Task: estimate the rVV10 result for a free-standing 2D crystal of WMo2S5Te (Cm) (thickness 1 layer) (remark: doubtful).
Answer: ionization potential 5.32 eV

Task: estimate the vdW-DF2 result for the (110) surface of Lu2Ge2O7 (C2/m) (5.4 Å film).
Answer: electron affinity 3.77 eV